First-principles data

Task: estimate the r²SCAN+SOC result for trigonal Al2Cu3RhNb2 [P3m1] (same cell size and shape as Hf2RhCu3Al2).
Answer: density of states within about 0.2 eV of the Fermi level 0.460 states/eV per atom

Task: estimate the r²SCAN result for trigonal Bi2LaLi2K [P-3m1].
Answer: elastic constant C13 12.08 GPa, elastic constant C33 28.67 GPa, elastic constant C44 17.54 GPa, Poisson's ratio (Hill average) 0.165, longitudinal speed of sound in a polycrystal 3.045 km/s and transverse speed of sound in a polycrystal 1.929 km/s

Task: estimate the PBEsol result for orthorhombic Ir2Nb3Ti3 [Pmm2].
Answer: bulk modulus 213 GPa

Task: estimate the DD-RSH-CAM result for Na3BrI2 [Cm] (P1 order).
Answer: theoretical band gap 6.5 eV

Q: What does HSE06 give for tetragonal Zn2LaSbAs [P4/nmm]?
A: The density of states within about 0.2 eV of the Fermi level is 0.313 states/eV per atom.

Q: What does PBEsol give for rhombohedral ordered ZnS0.75Te0.25 [R3m]?
A: The volume is 21 Å³/atom.

Task: estimate the HSE06+D3(BJ) result for rhombohedral Sn2TiSe6 [R-3] (same cell size and shape as TiSn2S6) (remark: doubtful).
Answer: theoretical band gap 0.3 eV

Task: estimate the HSE06 result for orthorhombic Be3SnS3Se [Pmm2].
Answer: formation energy -0.7 eV/atom

Task: estimate the PBEsol result for cubic ReRbF6 [Fm-3m].
Answer: density 3.141 g/cm³, mean distance to the nearest neighbour 2.012 Å, lattice constant a 9.343 Å and mean distance from the Rb site to its 6 nearest neighbours 2.767 Å

Q: What does r²SCAN give for monoclinic W5Ti2 [C2/m] (under uniaxial strain of -1.6% in the [010] direction)?
A: The density of states within about 0.2 eV of the Fermi level is 0.774 states/eV per atom, the energy relative to the unstrained cell is 4.056 meV/atom and the uniaxial stress, positive in tension is -4.853 GPa.

Task: estimate the PET-OMAD-S (machine-learned potential) result for rhombohedral CuMgCl3 [R-3].
Answer: formation energy -1.3 eV/atom

Task: estimate the WC result for hexagonal germanium(II) selenide [P6_3/mmc] (under an applied pressure of 2 GPa).
Answer: density of states within about 0.2 eV of the Fermi level 0.164 states/eV per atom and mean Fermi velocity 6.701 10⁵ m/s

Q: What does PET-OMat-S (machine-learned potential) give for tetragonal ZnFe2Si [P4/mmm] (under uniaxial strain of +1.5% in the [001] direction)?
A: The energy relative to the unstrained cell is 0.634 meV/atom and the uniaxial stress, positive in tension is 1.213 GPa.

Task: estimate the PBEsol result for monoclinic Lu6CN2 [C2/m].
Answer: theoretical band gap 0.0 eV

Task: estimate the PBEsol result for monoclinic HfRh10Ge5 [Pm].
Answer: density of states within about 0.4 eV of the Fermi level 0.486 states/eV per atom

Q: What does WC give for monoclinic RuY2LiO6 [C2/m]?
A: The largest spin moment on one atom is 1.873 μB.

Task: estimate the r²SCAN+D3(BJ) result for tetragonal bismuth orthogermanate [I4/mmm] (under uniaxial strain of +3% in the [110] direction).
Answer: median energy of the optical transitions 7.014 eV, energy relative to the unstrained cell 6.995 meV/atom and uniaxial stress, positive in tension 6.373 GPa

Task: estimate the rev-vdW-DF2 result for trigonal SnHf2S5Se [P3m1].
Answer: theoretical band gap 0.4 eV

Task: estimate the r²SCAN+D3(BJ)-ATM result for tetragonal In5AuSc [P4/mmm].
Answer: density of states within about 0.2 eV of the Fermi level 0.389 states/eV per atom

Task: estimate the PBEsol result for tetragonal AlLi2BSe4 [I-4] (remark: without LO-TO splitting).
Answer: highest zone-center phonon 569 cm-1

Task: estimate the r²SCAN result for tetragonal Au4Ti [I4/m] (under biaxial strain of -2% in the (001) plane).
Answer: strain normal to the (001) plane 3.256 %

Task: estimate the HSE06 result for orthorhombic Pd2Nb [Immm] (under an applied pressure of 6 GPa).
Answer: density of states within about 0.2 eV of the Fermi level 0.472 states/eV per atom and mean Fermi velocity 6.974 10⁵ m/s

Q: What does LDA give for Ti6InSn [Pmm2]?
A: The density of states within about 0.2 eV of the Fermi level is 1.054 states/eV per atom.

Q: What does HSE06 give for hexagonal Sr4Li4AsPBi2 [P-6m2]?
A: The theoretical band gap is 1.4 eV.